We ran PBE0-D3(BJ)/SMD//B3LYP-D4 on the step [SiF3(BH3)]⁻ + CH3C(O)OOH → [SiF3(OBH3)]⁻ + CH3COOH in aqueous medium (undissociated molecules at 1 mol/L in pure water, no explicit solvent) (remark: checked against only a few measurements) and found that its Gibbs free energy of reaction at 25 °C is -431.3 kJ/mol. We ran ωB97M-V/SMD//B3LYP-D4 on the aqueous reaction H3PO4 + Ga(NH2)2(NH3)(NHGa(NH2)2(NH3)) → P(O)(OH)2(OGa(NH2)2(NH3)) + Ga(NH2)3(NH3) (undissociated molecules at 1 mol/L in pure water, no explicit solvent) (remark: checked against only a few measurements) and found that its Gibbs free energy of reaction at 25 °C is -130.7 kJ/mol and its reaction electronic energy is -138.9 kJ/mol. We ran PBE0-D3(BJ)/SMD//B3LYP-D4 on the aqueous-phase reaction between H2O2 and AlCl2(SbH2)(H2O) forming H2O and AlCl2(OSbH2)(H2O) (undissociated molecules at 1 mol/L in pure water, no explicit solvent) (remark: checked against only a few measurements) and found that its Gibbs free energy of reaction at 25 °C is -417.5 kJ/mol. We ran LC-ωPBE-D3(BJ)/SMD//B3LYP-D4 on the solution-phase process Si(OH)(NH2)2(N(SiH3)2) + H2O2 → Si(OH)(NH2)2(OOH) + SiH3(NHSiH3) (solvent: water) (undissociated molecules at 1 mol/L in pure water, no explicit solvent) (remark: checked against only a few measurements) and found that its Gibbs free energy of reaction at 25 °C is -14.0 kJ/mol. We ran PBE0-D3(BJ)/SMD//B3LYP-D4 on the aqueous reaction CH3C(O)OOH + H16GeO2Si9 (SMILES [OH][Ge]1([OH])[SiH]2[SiH2][SiH]3[SiH2][SiH]([SiH2]2)[SiH2][SiH]1[SiH2]3) → CH3COOH + H16GeO3Si9 (SMILES [OH][Ge]1([OH])[O][SiH]2[SiH2][SiH]3[SiH2][SiH]([SiH2]2)[SiH2][SiH]1[SiH2]3) (undissociated molecules at 1 mol/L in pure water, no explicit solvent) (remark: checked against only a few measurements) and found that its Gibbs free energy of reaction at 25 °C is -411.4 kJ/mol. We ran DLPNO-CCSD(T)/CBS//B3LYP-D4 plus ωB97M-V/SMD solvation on the aqueous-phase reaction between H2O and GeH2F(SiH3) forming GeH2F(OH) and SiH4 (undissociated molecules at 1 mol/L in pure water, no explicit solvent) (remark: checked against only a few measurements) and found that its Gibbs free energy of reaction at 25 °C is -31.4 kJ/mol. We ran PBE0-D3(BJ)/SMD//B3LYP-D4 on the aqueous reaction H14F2Si10 (SMILES F[Si]1(F)[SiH]2[SiH2][SiH]3[SiH2][SiH]([SiH2]2)[SiH2][SiH]1[SiH2]3) + HOCl → HCl + H14F2OSi10 (SMILES F[Si]1(F)O[SiH]2[SiH2][SiH]3[SiH2][SiH]([SiH2]2)[SiH2][SiH]1[SiH2]3) (undissociated molecules at 1 mol/L in pure water, no explicit solvent) (remark: checked against only a few measurements) and found that its Gibbs free energy of reaction at 25 °C is -410.0 kJ/mol. When the aqueous reaction HF + SiH3(NH2) → SiH2F(NH2) + H2 (undissociated molecules at 1 mol/L in pure water, no explicit solvent) is calculated with DLPNO-CCSD(T)/CBS//B3LYP-D4 plus ωB97M-V/SMD solvation (remark: checked against only a few measurements; the continuum hydrates HF too weakly), the Gibbs free energy of reaction at 25 °C is -120.0 kJ/mol. When the aqueous reaction H3PO4 + In(OH)2(NHInF2(H2O))(H2O) → P(O)(OH)2(OInF2(H2O)) + In(OH)2(NH2)(H2O) (undissociated molecules at 1 mol/L in pure water, no explicit solvent) is calculated with r2SCAN-D4/SMD//B3LYP-D4 (remark: checked against only a few measurements), the Gibbs free energy of reaction at 25 °C is -23.3 kJ/mol. When the aqueous reaction Si(CH3)2(OSiH3)(CH2CH2CF3) + HF → SiF(CH3)2(CH2CH2CF3) + SiH3(OH) (undissociated molecules at 1 mol/L in pure water, no explicit solvent) is calculated with ωB97M-V/SMD//B3LYP-D4 (remark: checked against only a few measurements; the continuum hydrates HF too weakly), the Gibbs free energy of reaction at 25 °C is -33.1 kJ/mol and the reaction electronic energy is -28.2 kJ/mol. We ran DLPNO-CCSD(T)/CBS//B3LYP-D4 plus ωB97M-V/SMD solvation on the aqueous reaction HF + Cd(OH)(SH)(H2O)2 → H2S + CdF(OH)(H2O)2 (undissociated molecules at 1 mol/L in pure water, no explicit solvent) (remark: checked against only a few measurements; the continuum hydrates HF too weakly) and found that its Gibbs free energy of reaction at 25 °C is 27.2 kJ/mol. We ran DLPNO-CCSD(T)/CBS//B3LYP-D4 plus ωB97M-V/SMD solvation on the reaction of Sn(OH)3(OSnF(OH)2) with HCl in water to yield SnFCl(OH)2 and Sn(OH)4 (undissociated molecules at 1 mol/L in pure water, no explicit solvent) (remark: checked against only a few measurements) and found that its Gibbs free energy of reaction at 25 °C is -53.9 kJ/mol. When the aqueous reaction HF + Al(NH2)2(NH3)(NHAl(NH2)2(NH3)) → AlF(NH2)2(NH3) + Al(NH2)3(NH3) (undissociated molecules at 1 mol/L in pure water, no explicit solvent) is calculated with LC-ωPBE-D3(BJ)/SMD//B3LYP-D4 (remark: checked against only a few measurements; the continuum hydrates HF too weakly), the Gibbs free energy of reaction at 25 °C is -110.7 kJ/mol. When the aqueous-phase reaction between Si(CH3)(NH2)2(NHSiH3) and H2O2 forming Si(CH3)(NH2)2(OOH) and SiH3(NH2) (undissociated molecules at 1 mol/L in pure water, no explicit solvent) is calculated with DLPNO-CCSD(T)/CBS//B3LYP-D4 plus ωB97M-V/SMD solvation (remark: checked against only a few measurements), the Gibbs free energy of reaction at 25 °C is -26.8 kJ/mol. We ran PBE0-D3(BJ)/SMD//B3LYP-D4 on the aqueous-phase reaction between S(O)2(OH)(OOH) and SiH(OH)(SiH3)2 forming H2SO4 and SiH(OH)(SiH3)(OSiH3) (undissociated molecules at 1 mol/L in pure water, no explicit solvent) (remark: checked against only a few measurements) and found that its Gibbs free energy of reaction at 25 °C is -522.0 kJ/mol. We ran ωB97M-V/SMD//B3LYP-D4 on HF(aq) + Sc(OH)2(NHScF2(H2O))(H2O)(aq) → Sc(OH)2(NH2)(H2O)(aq) + ScF3(H2O)(aq) (undissociated molecules at 1 mol/L in pure water, no explicit solvent) (remark: checked against only a few measurements; the continuum hydrates HF too weakly) and found that its Gibbs free energy of reaction at 25 °C is -113.5 kJ/mol and its reaction electronic energy is -99.7 kJ/mol. When the aqueous-phase reaction between NH2OH and GeH(SiH3)3 forming Ge(ONH2)(SiH3)3 and H2 (undissociated molecules at 1 mol/L in pure water, no explicit solvent) is calculated with DLPNO-CCSD(T)/CBS//B3LYP-D4 plus ωB97M-V/SMD solvation (remark: checked against only a few measurements), the Gibbs free energy of reaction at 25 °C is 23.2 kJ/mol. We ran ωB97M-V/SMD//B3LYP-D4 on the aqueous-phase reaction between SiH(CH3)2(OSiH3) and H2O forming SiH(OH)(CH3)2 and SiH3(OH) (undissociated molecules at 1 mol/L in pure water, no explicit solvent) (remark: checked against only a few measurements) and found that its Gibbs free energy of reaction at 25 °C is 6.6 kJ/mol and its reaction electronic energy is 19.6 kJ/mol. When the aqueous-phase reaction between NH2OH and SiH(OH)2(GeH3) forming SiH(OH)2(ONH2) and GeH4 (undissociated molecules at 1 mol/L in pure water, no explicit solvent) is calculated with PBE0-D3(BJ)/SMD//B3LYP-D4 (remark: checked against only a few measurements), the Gibbs free energy of reaction at 25 °C is -82.7 kJ/mol. When the aqueous-phase reaction between CH3C(O)OOH and SiH(NH2)2(SiH3) forming CH3COOH and SiH(NH2)2(OSiH3) (undissociated molecules at 1 mol/L in pure water, no explicit solvent) is calculated with DLPNO-CCSD(T)/CBS//B3LYP-D4 plus ωB97M-V/SMD solvation (remark: checked against only a few measurements), the Gibbs free energy of reaction at 25 °C is -554.4 kJ/mol. We ran LC-ωPBE-D3(BJ)/SMD//B3LYP-D4 on the aqueous reaction HF + Zn(OH)(SeH)(H2O)2 → ZnF(OH)(H2O)2 + SeH2 (undissociated molecules at 1 mol/L in pure water, no explicit solvent) (remark: checked against only a few measurements; the continuum hydrates HF too weakly) and found that its Gibbs free energy of reaction at 25 °C is 10.2 kJ/mol. When the aqueous reaction H3PO4 + Cd(OH)(TeH)(H2O)2 → P(O)(OH)2(OCd(OH)(H2O)2) + TeH2 (undissociated molecules at 1 mol/L in pure water, no explicit solvent) is calculated with DLPNO-CCSD(T)/CBS//B3LYP-D4 plus ωB97M-V/SMD solvation (remark: checked against only a few measurements), the Gibbs free energy of reaction at 25 °C is 25.9 kJ/mol. We ran PBE0-D3(BJ)/SMD//B3LYP-D4 on the aqueous-phase reaction between HF and SiF3(CH2NH2) forming CH3(NH2) and SiF4 (undissociated molecules at 1 mol/L in pure water, no explicit solvent) (remark: checked against only a few measurements; the continuum hydrates HF too weakly) and found that its Gibbs free energy of reaction at 25 °C is -110.4 kJ/mol. We ran ωB97M-V/SMD//B3LYP-D4 on the aqueous reaction NH2OH + SiH(OH)(SiH3)2 → SiH(OH)(ONH2)(SiH3) + SiH4 (undissociated molecules at 1 mol/L in pure water, no explicit solvent) (remark: checked against only a few measurements) and found that its Gibbs free energy of reaction at 25 °C is -101.7 kJ/mol and its reaction electronic energy is -100.4 kJ/mol. When the reaction of CH3C(O)OOH with SiF3(Ge(GeH3)3) in water to give CH3COOH and SiF3(OGe(GeH3)3) (undissociated molecules at 1 mol/L in pure water, no explicit solvent) is calculated with PBE0-D3(BJ)/SMD//B3LYP-D4 (remark: checked against only a few measurements), the Gibbs free energy of reaction at 25 °C is -430.7 kJ/mol. We ran DLPNO-CCSD(T)/CBS//B3LYP-D4 plus ωB97M-V/SMD solvation on H2O(aq) + Al(OH)2(NHAlF(OH)(H2O))(H2O)(aq) → Al(OH)2(NH2)(H2O)(aq) + AlF(OH)2(H2O)(aq) (undissociated molecules at 1 mol/L in pure water, no explicit solvent) (remark: checked against only a few measurements) and found that its Gibbs free energy of reaction at 25 °C is -35.3 kJ/mol. We ran r2SCAN-D4/SMD//B3LYP-D4 on the aqueous-phase reaction between Si(CH3)2(CH2Cl)(OSiH3) and HF forming SiF(CH3)2(CH2Cl) and SiH3(OH) (undissociated molecules at 1 mol/L in pure water, no explicit solvent) (remark: checked against only a few measurements; the continuum hydrates HF too weakly) and found that its Gibbs free energy of reaction at 25 °C is -34.0 kJ/mol. When the aqueous reaction HOCl + GeH3(GeH3) → HCl + GeH3(OGeH3) (undissociated molecules at 1 mol/L in pure water, no explicit solvent) is calculated with ωB97M-V/C-PCM//B3LYP-D4 (remark: checked against only a few measurements), the Gibbs free energy of reaction at 25 °C is -259.0 kJ/mol. When the aqueous-phase reaction between HOCl and GeH(GeH3)3 forming HCl and Ge(OH)(GeH3)3 (undissociated molecules at 1 mol/L in pure water, no explicit solvent) is calculated with PBE0-D3(BJ)/SMD//B3LYP-D4 (remark: checked against only a few measurements), the Gibbs free energy of reaction at 25 °C is -260.2 kJ/mol. We ran LC-ωPBE-D3(BJ)/SMD//B3LYP-D4 on the aqueous reaction H2O2 + H12OSi6 (SMILES O[SiH]1[SiH2][SiH2][SiH2][SiH2][SiH2]1) → H2O + H12O2Si6 (SMILES O[SiH]1O[SiH2][SiH2][SiH2][SiH2][SiH2]1) (undissociated molecules at 1 mol/L in pure water, no explicit solvent) (remark: checked against only a few measurements) and found that its Gibbs free energy of reaction at 25 °C is -503.4 kJ/mol. When the aqueous-phase reaction between Br2 and SiH2(GeH3)2 forming GeH3Br and SiH2Br(GeH3) (undissociated molecules at 1 mol/L in pure water, no explicit solvent) is calculated with ωB97M-V/C-PCM//B3LYP-D4 (remark: checked against only a few measurements), the Gibbs free energy of reaction at 25 °C is -247.9 kJ/mol. We ran PBE0-D3(BJ)/SMD//B3LYP-D4 on the aqueous reaction HOOCCOOH + Zr(OH)3(OZr(OH)3) → Zr(OH)3(OC(O)(C(O)(OH))) + Zr(OH)4 (undissociated molecules at 1 mol/L in pure water, no explicit solvent) (remark: checked against only a few measurements) and found that its Gibbs free energy of reaction at 25 °C is -4.2 kJ/mol.